DFT results

A missing Se atom in PSScSe3 (space group P-1, #2) (site 2i at 0.12 0.54 0.79) was studied in hybrid DFT (HSE06) (remark: further charges may be stable), where its (+2/+1) defect level above the top of the valence band equals 0.18 eV, its (+2/+1) defect level below the bottom of the conduction band equals 1.82 eV, its (+1/0) defect level above the top of the valence band equals 0.54 eV and its (+1/0) defect level below the bottom of the conduction band equals 1.46 eV.